First-principles data

Crystal; Space group; System; Functional; Result
Sb3AsO6; P21; -; r²SCAN+rVV10; "calculated density 5.49 g/cm3; energy above the convex hull of competing phases 21 meV atom⁻¹; cohesive energy 4.25 eV per atom"
GaLiN; P-3m1; -; DFT (r2SCAN); net spin moment 0.00 Bohr magnetons per atom
ScGeSbTe4; Pnma; temperature: 900, bands: hse06, doping: 19; Boltzmann transport with scattering in proportion to the density of states (r²SCAN's bands fitted to HSE06's, with spin-orbit coupling); "Seebeck coefficient at 900 K and an electron concentration of 10¹⁹ cm⁻³ (scattering rate proportional to the DOS) -228 μV K⁻¹; thermopower at 900 K for 10¹⁹ cm⁻³ hole doping with a scattering rate proportional to the density of states 283 μV K⁻¹"
MgNaP; P6_3mc; -; at 0 K, r²SCAN; "max. clamped EO coefficient r_ij 4.73 pm/V; n³r^S in the optimum orientation 89.8 pm/V; maximum clamped n³r/ε (ε along the applied field) 4.80 pm/V"